Crystal  Symmetry  System  Theory  Remark  Surface energy γ [J/m^2]  experimental value
CaO2Pb(100) surface  Pmma, no. 51  slab thickness = 4.9 Å  SevenNet-l3i5 (machine-learned potential)  -  0.23  -
Sc2TiSiO7  Cm  (010) surface, 4.3 Å film  PBE  doubtful: it includes the strain energy of another functional's geometry  1.34  -
AlP2Sc(11-20) surface  P3m1, no. 156  slab thickness = 4.0 Å  PET-OMat-S (machine-learned potential)  -  0.68  -
TiSiO4  P21  (001) surface, 4.8 Å film  MACE-MPA-0 (machine-learned potential)  -  1.14  -
FeNiB2  Pmn21  (010) surface, 5.1 Å film  MACE-MPA-0 (machine-learned potential)  -  2.35  -
SC16 GaAs  Pa-3  (110) surface, 7.3 Å film  PET-OMAD-S+D3(BJ) (machine-learned potential)  doubtful: the cells may differ in a second way, such as a distortion that only some of them made, so their differences needn't come from the stated change  0.95  GaAs (F-43m): surface energy 0.87 J/m² ((110) face, fracture energy, fracture experiments)
Li3Na3Sb2(11-20) surface  P3m1, no. 156  slab thickness = 12.7 Å  MACE-MPA-0 (machine-learned potential)  -  0.33  -
cubic H2Ti(111) surface  -  slab thickness = 23.0 Å  PBE  -  1.27  -
BiInNiZn(11-20) surface  P3m1, no. 156  slab thickness = 4.3 Å  AM05  doubtful: it includes the strain energy of another functional's geometry  0.88  -
AlAs(110) surface  -  slab thickness = 18.1 Å  PBEsol  -  0.82  -
FeAsS  P21/c  (010) surface, 11.2 Å film  SevenNet-l3i5 (machine-learned potential)  -  1.00  -
HfN5Zr4(010) surface  Immm, no. 71  slab thickness = 6.8 Å  PBEsol  -  1.63  -
SnSi3CGe3  Cm  (010) surface, 11.4 Å film  r²SCAN  doubtful: it includes the strain energy of another functional's geometry  1.28  -
As5Ga3In2(11-20) surface  R3m, no. 160  slab thickness = 8.2 Å  PBEsol  -  0.56  -
NiAs-type CrTe  P63/mmc  (11-20) surface, 6.2 Å film  PET-OMat-S (machine-learned potential)  -  0.49  -
CoRh(11-20) surface  P-6m2, no. 187  slab thickness = 4.0 Å  PET-OMat-S (machine-learned potential)  -  2.35  -
Cd2Hg2SeTe3(11-20) surface  P3m1, no. 156  slab thickness = 6.8 Å  AM05  doubtful: it includes the strain energy of another functional's geometry  0.17  -
antifluorite K2Te(111) surface  -  slab thickness = 9.5 Å  PBEsol  doubtful: it includes the strain energy of another functional's geometry  0.15  -
tetragonal Si2W(001) surface  I4/mmm, no. 139  slab thickness = 11.7 Å  PBEsol  -  2.82  -
Cd5S3Se2(11-20) surface  R3m, no. 160  slab thickness = 8.5 Å  PBE  -  0.29  -
O6ScSr2V(100) surface  I4/m, no. 87  slab thickness = 5.5 Å  PBEsol  -  0.86  -
N2TiZr(11-20) surface  P-6m2, no. 187  slab thickness = 7.6 Å  PET-OMat-S (machine-learned potential)  -  2.08  -
AlGaMgO4(11-20) surface  R3m, no. 160  slab thickness = 4.7 Å  PET-MAD-S 1.6 (machine-learned potential)  -  1.02  -
CuO(101) surface  P4_2/mmc, no. 131  slab thickness = 5.0 Å  PBEsol  -  0.64  -